Computed values

Q: What does r2SCAN+D3(BJ) give for In3Ga3Se2STe3 (P1)?
A: The hole effective mass (harmonic mean over directions) is 0.289 m_e, the highest Γ-point phonon frequency of the simulation cell is 301.0 cm^-1 and the InGaSeTe–InGaSTe mixing energy (Cm endmembers as reference) is -0.144 meV atom⁻¹.

Q: What does r2SCAN+D3(BJ) give for Hf2SiGeO8 (I-4m2)?
A: The static dielectric constant is 12.9.

Task: estimate the PET-OMat-S (machine-learned potential) result for HfZrMoNi (P4mm).
Answer: cell volume per atom 17.4 Å^3/atom

Task: estimate the DFT-LDA result for TiNb2 (Cmmm).
Answer: electronic density of states near the Fermi level (within about 0.2 eV) 1.648 states/eV per atom

Task: estimate the DFT (PBEsol) result for SrMg3SnN4 (Cm).
Answer: bulk modulus 101 GPa

Task: estimate the r2SCAN-L result for Ge5C (P-6m2).
Answer: electronic density of states near the Fermi level (within about 0.4 eV) 0.124 states/eV per atom

Q: What does DFT (PBEsol) give for EuFCl (P4/nmm)?
A: The magnetic moment is 2.33 μ_B/atom.

Task: estimate the MS-PBEl result for Cu2HgGeTe2SSe (Cm).
Answer: cell volume per atom 25.2 Å^3/atom

Q: What does DFT (PBEsol) give for Ca2EuLa3Zn3In3 (Imm2)?
A: The mean nearest-neighbour (NN) distance of europium for a coordination number of 8 is 3.318 Å.

Task: estimate the DFT (r2SCAN) result for Ir2Cu (I4/mmm).
Answer: cell volume per atom 13.5 Å^3/atom

Q: What does hybrid DFT (HSE06) give for Zr3ZnGa3Ge2 (P-62m)?
A: The calculated electronic band gap is 0.00 eV.

Q: What does DFT (r2SCAN) give for NaCuC2 (P4/mmm) (ε_biax = -2% in the (110) plane)?
A: The cell volume per atom is 16.5 Å^3/atom.